Simulation summary

SevenNet-l3i5 (machine-learned potential) predicts that tin on the selenium site (site 1 of 4) in tantalum diselenide (TaSe$_2$) [P$\bar{6}$m2, no. 187] (substituted fraction x = 1/32) (remark: doubtful: it includes the strain energy of another functional's geometry) has an energy of substitution of 2.71 eV.

r2SCAN+rVV10 gives gold on the platinum site in LuPtAs [P6$_3$/mmc, no. 194] (substituted fraction x = 1/12) (remark: doubtful: the k-mesh, or the interpolation on it, may be too coarse) an energy of substitution of 0.90 eV.

DFT (LDA) gives palladium on the nickel site in W$_2$RuNi [P4/mmm, no. 123] (substituted fraction x = 1/8) (remark: doubtful: it includes the strain energy of another functional's geometry) an energy of substitution of 0.12 eV.

DFT (LDA) predicts that Ge substituting for Al in Zn7Al [Fm-3m] (1 in 4) (remark: doubtful: it includes the strain energy of another functional's geometry) has an energy of substitution of 0.59 eV.

DFT-r2SCAN predicts that lead on the ruthenium site (site 2 of 3) in BiRu$_3$O$_6$ [R3, no. 146] (substituted fraction x = 1/9) has an energy of substitution of 0.20 eV.

HSE06+D3(BJ) gives arsenic on the selenium site (site 3 of 4) in ordered In$_{0.125}$Ga$_{0.875}$Se$_{0.5}$S$_{0.5}$ [Pm, no. 6] (substituted fraction x = 1/8) (remark: doubtful: it includes the strain energy of another functional's geometry) an energy of substitution of 1.89 eV.

DFT (LDA) predicts that tantalum on the tungsten site in double perovskite barium zinc tungstate (substituted fraction x = 1/4) (remark: doubtful: it includes the strain energy of another functional's geometry) has an energy of substitution of -0.06 eV.

PET-OMat-S (machine-learned potential) gives copper on the iron site in FeIr$_7$ [I4/mmm, no. 139] (substituted fraction x = 1/4) an energy of substitution of 0.64 eV.

vdW-DF2 predicts that tin on the germanium site in ordered BeGeP$_{0.5}$As$_{1.5}$ [C2, no. 5] (substituted fraction x = 1/8) (remark: doubtful: it includes the strain energy of another functional's geometry) has an energy of substitution of 0.21 eV.

DFT (LDA) predicts that sulfur on the nitrogen site (next to 1 Al and 3 Ga) in ordered Ga$_{0.5}$Al$_{0.5}$N [R3m, no. 160] (substituted fraction x = 1/16) has an energy of substitution of 3.19 eV.

MS-PBEl predicts that rhodium on the silicon site in CsCl-type ruthenium monosilicide [Pm$\bar{3}$m, no. 221] (substituted fraction x = 1/16) has an energy of substitution of 2.20 eV.

DFT-HSE06 predicts that platinum on the palladium site in Y$_2$PdAu$_3$Al$_4$ [P$\bar{4}$m2, no. 115] (substituted fraction x = 1/4) (remark: doubtful: it includes the strain energy of another functional's geometry) has an energy of substitution of -0.40 eV.

MACE-MPA-0 (machine-learned potential) gives potassium on the lanthanum site in ordered LaPd$_2$Ga$_{0.5}$Al$_{1.5}$ [C222, no. 21] (substituted fraction x = 1/6) (remark: doubtful) an energy of substitution of 2.24 eV.

DFT-HSE06 gives germanium on the gold site in A15 V$_3$Au (substituted fraction x = 1/8) an energy of substitution of -2.24 eV.

r2SCAN+SOC gives tungsten on the zirconium site in ZrTa$_2$Si$_2$ [P4/mbm, no. 127] (substituted fraction x = 1/6) an energy of substitution of 1.63 eV.

DFT-HSE06 predicts that an arsenic substitutional on tellurium (site 2 of 2) in SnZnAg2STe3 [Cm, #8] (site fraction 1/12) (remark: doubtful: it includes the strain energy of another functional's geometry) has an energy of substitution of 1.09 eV.

DFT-r2SCAN predicts that silicon on the gallium site (site 1 of 3) in In$_3$Ga$_3$P$_5$As [Pm, no. 6] (substituted fraction x = 1/6) (remark: doubtful) has an energy of substitution of 1.55 eV.

vdW-DF2 predicts that nitrogen on the carbon site in Ti$_2$CSb [R$\bar{3}$m, no. 166] (substituted fraction x = 1/7) (remark: doubtful: it includes the strain energy of another functional's geometry) has an energy of substitution of -1.53 eV.

DFT-HSE06 predicts that Sb substituting for S in Li2CuAsS4 [I-42m] (1 in 20) has an energy of substitution of 2.23 eV.

r2SCAN+SOC gives antimony on the ruthenium site in WC-type ruthenium monoboride (substituted fraction x = 1/18) (remark: doubtful: it includes the strain energy of another functional's geometry) an energy of substitution of 5.09 eV.

DFT-r2SCAN gives niobium on the tantalum site (14-fold site) in Ta$_6$MnAl$_6$ [R$\bar{3}$m, no. 166] (substituted fraction x = 1/24) (remark: not the ground state) an energy of substitution of -0.19 eV.

PET-OMAD-S (machine-learned potential) gives lead on the gallium site (3-fold site) in Ba$_2$Sr$_3$InGa$_5$ [P$\bar{6}$m2, no. 187] (substituted fraction x = 1/20) an energy of substitution of 0.03 eV.

r2SCAN+D3(BJ) gives germanium on the indium site (site 1 of 4) in In$_4$Al$_3$P$_6$As [R3m, no. 160] (substituted fraction x = 1/12) (remark: doubtful: it includes the strain energy of another functional's geometry) an energy of substitution of 1.55 eV.

BEEF-vdW gives Li substituting for Au (next to 5 Au, 4 Ca and 1 Sc) in CaScAu4 [P4/mmm] (1 in 16) an energy of substitution of 0.40 eV.